Q: What does r²SCAN give for an O atom (bonded to 1 In, 1 Ga and 1 Zn; 3.46 Å from the defect) at an O vacancy holding two H (charge +2; as one H on metal and a hydroxyl; the missing O was bonded to 1 In and 3 Zn; nearest metals Zn at 1.9 Å, In at 1.9 Å, Zn at 2.0 Å, Zn at 3.1 Å and Zn at 3.2 Å) in InGaZnO₄ in a low-density amorphous state at 4.75 g/cm³ (remark: not checked against measurements; a learned potential made the glass; without the cell's charged background, about 0.2 eV higher per unit of positive charge; with the core hole its sign may differ)?
A: The initial-state O 1s binding-energy shift (relative to its element's mean in the defect-free film) is 0.34 eV and the initial-state O 1s binding-energy shift (relative to the same atom without the defect) is 0.27 eV.